bond scission SiH₂I₂* → SiHI₂* + H* on Ni/Si-terminated NiSi(111) bearing 1.9 coadsorbed dimethylaminopropoxide (dmap) per nm², 1.54 nm² cell, dmap: 1-dimethylamino-2-propoxide | rev-vdW-DF2 (remark: this method missed its lab check on clean surfaces' barriers; the layer has a lower arrangement that the search missed) | reaction barrier measured from the adsorbed reactant 0.06 eV | energy of the activated complex relative to the reactant in the gas phase -0.81 eV
pristine monoclinic ZrO₂(1̄11), C atom (bonded to 3 H and C; one of 2 alike) of intact adsorbed acetone, coverage 0.75 × 10¹⁴ cm⁻² | HSE06 ΔSCF on r²SCAN+rVV10 geometries (remark: not checked against measurements; a bond of the surface opens) | C 1s XPS binding-energy shift relative to C bonded to 3 H and C in gaseous 2-propanone -1.72 eV
4H-SiC (space group P6₃mc), Ptᵢ, 4H polytype, charge -1, spin 1/2, about C1 symmetry, nucleus: Si with 2 C at 1.81 to 1.85 Å, 1 Pt at 2.13 Å and 2 Si at 2.54 to 2.57 Å, with the most spin | DD-PBE0 on HSE06 geometries | atomic spin population (Voronoi partitioning) 0.318 electrons
gallium zinc oxide (amorphous, 1 Ga per 5 Zn), O atom (bonded to 4 Zn; 2.61 Å from the defect) at interstitial H (charge -1; as H on metal; nearest metals Zn at 1.6 Å, Zn at 1.8 Å, Zn at 3.1 Å, Zn at 3.2 Å and Ga at 3.3 Å) | r2SCAN (remark: such values missed their lab check; a learned potential made the glass; usually not the lowest form at this charge) | ¹⁷O NMR quadrupolar coupling parameter C_Q -1.92 MHz | electric field gradient asymmetry parameter 0.39
heavily doped InSb (F-43m) with 6.25% substitution of In by Be ([Be] = 9.0×10²⁰ cm⁻³), periodic dopant array, charge state q = 0, cell fixed to the undoped r2SCAN+rVV10 lattice, no SOC | HSE06 on r²SCAN geometries (remark: this method missed its lab check) | Burstein–Moss shift of the undoped host at the same hole concentration in the rigid-band approximation 0.608 eV | optical effective mass of the undoped host at the same hole concentration in the rigid-band approximation 0.393 m_e | unscreened Drude plasma frequency of the pure host with equivalent rigid-band hole doping 1.78 eV
SiH2OC(CH3)(CHC(CH3)(O)) adsorbed on Ir(100) | r²SCAN+rVV10//rev-vdW-DF2 (remark: the same calculation in rev-vdW-DF2 missed its lab check) | formation energy referenced to gas-phase CH₄, H₂O, SiH₄ and H₂ 1.75 eV
MFM capacitor at V = 0 (film: Pca21 Hf₀.₅Zr₀.₅O₂ (111), both electrodes: Re (0001)), 6 cation monolayers, chemically ordered, hcp Re epitaxially strained to the ferroelectric, atomically sharp interfaces, monodomain, P referenced to the Fm-3m fluorite phase | PBEsol with a finer k-mesh on r²SCAN+rVV10 geometries (remark: the same calculation in HSE06 missed its lab check) | n-type SBH (polarization away from the interface) 1.42 eV | electron SBH at the interface on the head side of the polarization vector 1.55 eV | hole Schottky barrier height with polarization pointing away from the interface 2.60 eV | hole SBH at the interface on the head side of the polarization vector 2.47 eV
an α-In2Se3-type monolayer of Ga2SSe2 (Se-Ga-S-Ga-Se from the bottom), uniform polarization reversal at fixed lattice, starting with the fourfold metal below and sixfold above, s is the path length over all atoms | r²SCAN+rVV10 (remark: not checked against measurements) | ΔE at s = 2.27 Å 20.7 meV per 5-atom cell
bare anatase TiO2(101), ordered monolayer of the thiol C6HF5S (R-SH → RS* + H*, R = pentafluorophenyl, H* on a surface anion), 2.07 molecules per nm², 2 per cell | rev-vdW-DF2 (remark: this kind of calculation missed its lab check; such tilts were far too large) | avg. tail tilt vs. surface normal 62.5 deg
antipolar orthorhombic (Pbca) Hf₀.₅Zr₀.₅O₂ doped with 6.25 cat.% Er, charge-compensated by oxygen vacancies on 1.56% of the O sites, in-plane cell vectors of the polar phase's (111) plane scaled by +2% biaxial strain, own orientation of lowest energy, one special quasi-random Hf₁₅Zr₁₅Er₂O₆₃ cell | r²SCAN+rVV10 (remark: not checked against measurements) | smallest pseudocubic lattice constant 5.078 Å | pseudocubic lattice parameter bpc, with apc ≤ bpc ≤ cpc 5.132 Å | length of the longest pseudocubic cell edge 5.288 Å
ZrF₄ (β polymorph), (1̄11) surface, ligand transfer F* + Ga(NMe2)3 → NMe2* + GaF(NMe2)2, which hands NMe2 to a top Zr atom (originally bonded to 6 F), A = 1.80 nm² per surface cell | rev-vdW-DF2//r²SCAN+rVV10 (remark: r2SCAN+rVV10 missed its lab check on barriers; a higher saddle may lie on the way; a lower path may exist; a more strongly bound state lies off this path) | overall activation barrier including product desorption (maximum energy increase from any state to a subsequent one) 1.35 eV
ferroelectric orthorhombic (Pca2_1) Hf₀.₅Zr₀.₅O₂(001) sandwiched between RuAl(110) electrodes under short-circuit conditions, 8 cation planes thick, ordered alloy, CsCl-type RuAl strained to fit the film, abrupt single-domain model, polarization counted from cubic fluorite, with 1/2 H added for each outermost cation at its top interface | RPBE on r²SCAN+rVV10 geometries (remark: not checked against measurements) | change in mean electron barrier of both interfaces on polarization reversal (Pup − P_down) 0.17 eV | energy per unit area for upward polarization relative to downward -0.02 J/m2
rhombohedral YOF (space group R3̄m), Ba_Y | HSE06 (remark: not checked against measurements) | q_max (stable charge states) 3 e | lower end of the stable charge-state range -1 e
amorphous Ga-Zn oxide (Ga:Zn = 1:1), O vacancy (charge +1; the missing O was bonded to 1 Ga and 2 Zn; nearest metals Ga at 1.5 Å, Zn at 2.1 Å, Zn at 2.2 Å, Ga at 2.9 Å and Ga at 3.2 Å) | HSE06 (remark: not checked against measurements; a learned potential made the glass) | relative energy E_rel (zero at the mean of the two neighboring charge states, positive for a never-stable form) 0.76 eV
rock-salt PbSe (space group Fm3̄m), Liᵢ | HSE06 | minimum Li–Se interatomic distance in charge state +1 2.57 Å
the aqueous cleavage of the Si-N bond of Si(CH3)(OH)2-NHSiH3 (a cluster model of SiCN) by F⁻ with NH4⁺, 3 further explicit waters, etchant at 1 mol/L, its parts already together, associative path | r²SCAN-D4/SMD//B3LYP-D4 (remark: this method missed its lab check) | Gibbs energy change ΔG for forming the prereaction complex from the separated reactants at 25 °C 11.9 kJ/mol | relative Gibbs energy of TS1 (Si-F formation, 25 °C, separated reactants taken as zero) 54.5 kJ/mol | Gibbs energy change from the separated reactants to the first intermediate (adduct) at 25 °C 40.1 kJ/mol | G_rel of the 2nd TS (H transfer, 25 °C, reference: reactants at infinite separation) 50.8 kJ/mol | Gibbs free energy of the second intermediate (adduct) relative to the separated reactants at 25 °C 30.7 kJ/mol | free energy of the third transition state (Si-N bond breaking) with respect to the isolated reactants at 25 °C 31.1 kJ/mol
amorphous multicomponent oxide with In, Ga and Zn cations in a mole ratio of 2:2:1, O atom (of a hydroxyl; neighbours Zn at 2.02 Å (which has 4 O), Ga at 2.03 Å (5 O), In at 2.30 Å (6 O); H at 0.971 Å; 0.97 Å from the defect) at interstitial H (charge +1; as a hydroxyl; nearest metals Ga at 2.4 Å, In at 2.5 Å, Ga at 2.5 Å, Zn at 2.6 Å and Ga at 2.9 Å) | LAK with a full core hole on r²SCAN geometries (remark: such values missed their lab check; a learned potential made the glass) | change in oxygen K-edge X-ray absorption onset energy from that of the same atom without the defect 1.42 eV | centre-of-gravity shift of the O K-edge absorption spectrum with respect to the same atom in the defect-free cell 0.79 eV
Ge (space group Fd-3m), Pd on Ge's site at the 90° Shockley partial, Burgers vector 1/6⟨112⟩, line along ⟨110⟩, glide plane (111), core structure: glide set, with the double-period reconstruction, one defect per 16.1 Å of line | r2SCAN (remark: not checked against measurements) | 0/-1 charge-state transition energy at the dislocation core, referenced to the bulk valence band edge 0.14 eV | -1/-2 charge-state transition energy at the dislocation core, referenced to the bulk valence band edge 0.16 eV | charge transition level ε(+1/0) in the bulk, relative to the VBM 0.03 eV | charge transition level ε(0/-1) in the bulk, relative to the VBM 0.31 eV
attack of aqueous HF₂⁻, accompanied by NH₄⁺, that breaks the Ge–Ge bond of the Ge cluster model GeH(OH)₂-GeH₃, associative mechanism, 3 additional explicit waters, preformed etchant complex at 1 mol/L | ωB97M-V/SMD//B3LYP-D4 (remark: this method missed its lab check) | Gibbs energy change ΔG for forming the prereaction complex from the separated reactants at 25 °C 18.3 kJ/mol | relative Gibbs energy of TS1 (Ge-F formation, 25 °C, separated reactants taken as zero) 44.2 kJ/mol | Gibbs energy change from the separated reactants to the first intermediate (adduct) at 25 °C 39.6 kJ/mol | relative Gibbs energy of TS2 (Ge-Ge cleavage, 25 °C, separated reactants = 0) 132.7 kJ/mol | Gibbs free energy change at 25 °C from the separated reactants to the second intermediate, with the bond broken and a new group bonded to the central atom 124.9 kJ/mol | relative Gibbs energy of the third transition state (hydrogen transfer, 25 °C, separated reactants = 0) 126.2 kJ/mol
amorphous LaAlO3, one H2O molecule, at one cell's lowest site, centred 2.26 Å from the nearest atom of the undisturbed glass, closest contact H to O 1.44 Å | PBE0-D3(BJ) on r²SCAN+rVV10 geometries (remark: not checked against measurements; a learned potential made the glass; for the intact gas, which may also react with the glass; a lower site may be missing) | solution energy E_sol (gas-phase reference, negative = bound) -0.64 eV
wurtzite GaN, Si_Ga-V_Ga complex, spin magnetic moments of 1 and 2 μB in charge states +1 and 0, respectively | HSE06 (remark: the spin is unsure; may be a broken-symmetry spin state; such energies were too low in their lab check) | photon energy of vertical emission on electron capture at charge +1, if radiative 1.78 eV | Franck-Condon photoionization energy for electron release from charge 0 2.86 eV | vertical emission energy for radiative capture of a hole by the defect in charge state 0 0.35 eV | vertical photoionization energy for hole emission from charge state +1 1.43 eV
α-cristobalite SiO₂(101) slab with 4.9 single Si–OH groups per square nanometer of surface, reaction In-O-H* + SiH3(NiPr2) → In-O-SiH3* + HNiPr2 (next cycle's ligand exchange; following O-H* + InMe3 → O-InMe2* + CH4 and then O-InMe2* + H2O → O-InMe(OH)* + CH4 and then O-InMe(OH)* + H2O → O-In(OH)2* + CH4; the grafted In is bonded to one O and one OH of the surface), lateral cell size 1.63 nm² | r²SCAN+rVV10 (remark: the starting surface has a lower form; charges from the smooth valence density) | Bader partial charge q of the Si reaction center in the transition state 2.68 e | Bader partial charge q of the N reaction center in the transition state -1.41 e
Cu(hfac)(cod) adsorbed on Al-terminated θ-CuAl2(001) precovered with 3.8 C2H5 per nm², 1.83 nm² cell, cod: 1,5-cyclooctadiene, hfac: hexafluoroacetylacetonate | optB88-vdW//rev-vdW-DF2 (remark: the same calculation in rev-vdW-DF2 missed its lab check on clean surfaces; the layer rearranges into a higher form than its reference, and a lower one may exist; an adsorbed state may be short-lived; it may split as it lands) | Ead (negative = bound) -2.71 eV
reaction Hf(NH2)Cp2Cl2* → Hf(NH2)Cp2Cl* + Cl* on Hf/N-terminated HfN(100) | harmonic transition-state theory on RPBE//rev-vdW-DF2 | log10(k_rev/s⁻¹) at 300 °C, per site at unit coverages 2.2
monolayer TaOCl₂ in the NbOI₂ structure, relaxed from a polar initial structure | r²SCAN+rVV10 (remark: not checked against measurements; it has no polar well) | vertical distance between the topmost and bottommost atoms 3.93 Å
amorphous multicomponent oxide with In, Ga and Zn cations in a mole ratio of 3:2:1, Zn atom (bonded to 5 O; 2.74 Å from the defect) at an O vacancy (charge +2; the missing O was bonded to 1 In, 1 Ga and 1 Zn; nearest metals In at 2.2 Å, Ga at 2.5 Å, Zn at 2.7 Å, Zn at 2.7 Å and In at 3.5 Å) | r2SCAN (remark: not checked against measurements; a learned potential made the glass; without the cell's charged background, about 0.2 eV higher per unit of positive charge; with the core hole its sign may differ) | Zn 1s binding energy shift without final-state effects, relative to the Zn average in the defect-free film 0.45 eV | defect-induced initial-state shift in the Zn 1s binding energy of the same atom 0.24 eV
wurtzite ZnO with 8.33% Cd on the cation sublattice, (0001) thin film under -2% biaxial strain, one quasirandom Zn₄₄Cd₄O₄₈ supercell | HSE06 on r²SCAN+rVV10 geometries (remark: this method missed its lab check) | computed band gap (counting any defect levels) 2.32 eV
vacancy on the Si sublattice near the nitrided SiO₂/4H-SiC interface on the polar faces, 3.2 Å into the 4H-SiC from interface 1 (4H-SiC Si face (0001), SiO₂ nitrided) | HSE06 (remark: one site in one model; this method missed its lab check) | (-2/-3) charge transition level above the VBM of 4H-SiC 2.77 eV
the gas-phase oxidative addition Rh(Me-amd)(CO)2 + HBr → RhH(Me-amd)Br(CO)2, Me-amd: N,N'-dimethylacetamidinate | transition-state theory with Eckart tunneling on ωB97M-V//ωB97X-D3(BJ) (remark: this method missed its lab check on rates; may be far slower at low pressure) | log10 of the bimolecular rate constant in cm³/(molecule·s) at 100 °C (high-pressure limit) -19.6 | log10 of the bimolecular rate constant in cm³/(molecule·s) at 200 °C (high-pressure limit) -18.3 | log10 of the bimolecular rate constant in cm³/(molecule·s) at 300 °C (high-pressure limit) -17.5 | log10 of the bimolecular rate constant in cm³/(molecule·s) at 400 °C (high-pressure limit) -16.9
gallium zinc oxide (amorphous, 1 Ga per 2 Zn), O atom (neighbours Zn at 1.84 Å (which has 3 O), Zn at 1.98 Å (4 O), Zn at 2.00 Å (4 O), Zn at 2.02 Å (4 O); 3.3 Å from the defect) at an O vacancy (charge +2; the missing O was bonded to 4 Zn; nearest metals Zn at 2.4 Å, Zn at 2.5 Å, Zn at 2.7 Å, Zn at 2.8 Å and Zn at 3.2 Å) | LAK on r²SCAN geometries (remark: such values missed their lab check; a learned potential made the glass) | ¹⁷O NMR quadrupolar coupling parameter C_Q 1.48 MHz | electric field gradient asymmetry parameter 0.35
gaseous WCl5(OMe2), name: pentachloro(dimethyl ether)tungsten | G0W0@ωB97X-D3(BJ)//ωB97X-D3(BJ) (remark: not checked against measurements) | binding energy of occupied level 7, counted from the highest, with levels of like energy grouped 12.6 eV | binding energy of occupied level 8, counted from the highest, with levels of like energy grouped 12.9 eV | binding energy of occupied level 9, counted from the highest, with levels of like energy grouped 13.0 eV | binding energy of occupied level 10, counted from the highest, with levels of like energy grouped 13.3 eV | binding energy of occupied level 11, counted from the highest, with levels of like energy grouped 13.5 eV | binding energy of occupied level 12, counted from the highest, with levels of like energy grouped 13.5 eV
indium zinc oxide (amorphous, 1 In per 2 Zn), O atom (bonded to 1 In and 3 Zn; 3.54 Å from the defect) at interstitial H (charge +1; as a hydroxyl; nearest metals Zn at 2.4 Å, Zn at 2.5 Å, Zn at 2.6 Å, Zn at 2.7 Å and In at 2.7 Å) | HSE06 on r²SCAN geometries (remark: such values missed their lab check; a learned potential made the glass) | ¹⁷O NMR quadrupolar coupling parameter C_Q -1.70 MHz